First-principles data

1. O4 Sc1 Ta1 [Pbcn]: DFT (PBE) calculated band gap E_g 3.16 eV